Computed values

Calculations on S substituting for F in BaRhF6 (R-3m) (1 in 18) with LDA (remark: doubtful: the smearing may have much effect on the result) yield a spin polarisation near the Fermi level of -18.54 %, a net spin moment of the cell of 1.077 μB and a largest spin moment on one atom of 0.496 μB.
With r2SCAN, we obtain for CuSr2 (#12) a formation energy of -0.04 eV per atom.
Calculations on a sheet of HfSbSe4 (C2/m) (4 layers) with HSE06+D3(BJ) yield a density of states within about 0.2 eV of the Fermi level of 0.279 states/eV per atom.
Calculations on Bi2UO6 (#164) with HSEsol yield a calculated band gap of 3.23 eV.
Calculations on the (100) surface of Ir3Ni7 (C2/m) (12.6 Å film) with r2SCAN yield a density of states within about 0.2 eV of the Fermi level of 1.630 states/eV per atom.
With r2SCAN, we obtain for a neutral Pd-on-Cu antisite in Zr2Pd2Cu2GaAl (P-4m2) (32-atom cell) a mean outward shift of the defect site's first shell of neighbours of 0.033 Å and a largest shift of a host atom of 0.043 Å.
Calculations on a (010)-oriented BiAgAuSe3 surface (#11) (6.1 Å film) with HSE06 yield a work function of 4.93 eV.
Calculations on a neutral W vacancy (site 2 of 3) in TaW3S2Se6 (Pmm2) (24-atom cell, from the pure elements) with HSE06 (remark: doubtful: it includes the strain energy of another functional's geometry) yield a formation energy of 4.79 eV.
Calculations on Y_Hf (site 1 of 2) in Hf3Sr2BaO9 (#123) (1 in 6) with optPBE-vdW (remark: doubtful) yield a net spin moment of the cell of 0.323 μB and a largest spin moment on one atom of 0.029 μB.
With HSE06, we obtain for a (001)-oriented tellurium surface (#221) (6.5 Å film) (remark: doubtful) a density of states within about 0.2 eV of the Fermi level of 0.673 states/eV per atom.
With BEEF-vdW, we obtain for a (100)-oriented BiRhCa surface (#62) (14.6 Å film) a calculated band gap of 0.00 eV.
Calculations on Cr2Ag2SiS6 (#12) with PET-OMat-S (machine-learned potential) (remark: not the ground state) yield a volume of 20.7 Å³ per atom.
Calculations on a neutral Al vacancy in MgIrRhAl (F-43m) (32-atom cell) with mBEEF yield a density of states within about 0.4 eV of the Fermi level of 0.426 states/eV per atom.
Calculations on Zn8AgSc3 (#156) with HSE06 yield a volume of 16.7 Å³ per atom.
With PBEsol, we obtain for a (101) film of Ca3La4 (about 11 Å thick ({771} on the underlying cubic axes), with Ba for the outermost Ca) a mean distance to the nearest neighbour of 3.539 Å, a height between the outermost atoms of 10.30 Å and a distance from a replaced site to the nearest atom of the rest of the film of 3.835 Å.
Calculations on Te_Br (next to 3 Mn) in a sheet of Mn2PbBr6 (1 in 18) with HSE06 yield a calculated widest gap near the Fermi level of 2.231 eV, a net spin moment of the cell of 29 μB and a largest spin moment on one atom of 4.576 μB.
With LDA, we obtain for Zn_Sn in cubic niobium stannide (1 in 8) (remark: doubtful: the average over energy may be far from the value at the Fermi level itself, and can even change the other way) a density of states within about 0.4 eV of the Fermi level of 1.224 states/eV per atom.
With r2SCAN, we obtain for neutral O_i in Zn6S2SeTe3 (#8) (36-atom cell, from the pure elements) a formation energy of -0.39 eV.
Calculations on the (110) surface of AuSnInSe3 (Cmcm) (11.5 Å film) with HISS+SOC (remark: doubtful: it includes the strain energy of another functional's geometry) yield a surface energy of 0.29 J/m².
With PBEsol, we obtain for the (001) surface of FeSeS (P213) (5.5 Å film) an ionization potential of 4.86 eV.
Calculations on CaAl2O4 (P21/m) with GW (G₀W₀@r²SCAN) yield a calculated widest gap near the Fermi level of 7.550 eV and a calculated gap between filled and empty levels of 7.550 eV.
With PBEsol, we obtain for GaRb4I5 (#79) a bulk modulus of 12 GPa.
Calculations on N_C in Mo2CaGe2C (#123) (1 in 4) with HSE06 yield a density of states within about 0.4 eV of the Fermi level of 0.314 states/eV per atom.
With MS0, we obtain for neutral C_i in GeSi7C7Sn (#25) (32-atom cell) a density of states within about 0.4 eV of the Fermi level of 0.196 states/eV per atom.